With r²SCAN+rVV10, we obtain for LiFeI₄ (P2/m) (AFM, alternating (100) planes) a density of 4.950 g/cm³ and a mean distance to the nearest neighbour of 2.784 Å.
With r2SCAN, we obtain for Zr₈Co₂N (C2/m) (uniaxially strained by +1.2% along [010]) a volume of 19.0 Å³ per atom.
With AM05, we obtain for ZrMnZn₃Hg (R3m) (uniaxially strained by +2.4% along [0001]) a density of states within about 0.2 eV of the Fermi level of 0.532 states/eV per atom, a spin polarisation near the Fermi level of -29.59 % and a largest spin moment on one atom of 2.549 μB.
With BEEF-vdW, we obtain for NdZnAl (P-62m) (remark: doubtful: it includes the strain energy of another functional's geometry) an energy of formation of -0.34 eV per atom.
With PBEsol, we obtain for AuSnBi (Cm) (at the lattice parameters of InSnBi) (remark: doubtful: a control may not isolate what it is meant to, or may not be quite as described) a density of states within about 0.2 eV of the Fermi level of 0.484 states/eV per atom and a mean Fermi velocity of 8.438 10⁵ m/s.
With PBEsol, we obtain for Hg₄ZnSeTe₄ (Cm) a bulk modulus of 45 GPa.
With HSE06, we obtain for Fe₇Co₂Al₃ (Cm) a calculated band gap of 0.00 eV.
Calculations on Rb2MnF4 (Fmmm) with LDA (remark: doubtful: it includes the strain energy of another functional's geometry) yield an energy of formation of -2.69 eV per atom.